First-principles data

* O-site F dopant in a-InGaZnO4 (270 K/ps quench), charge +1, as a fluoride ion, with F bonded to Ga at 1.93 Å, In at 2.14 Å: DFT-r2SCAN (remark: a learned potential made the glass) ω_max of the defect (harmonic, host fixed) 483 1/cm, Bader charge on that F atom -0.80 e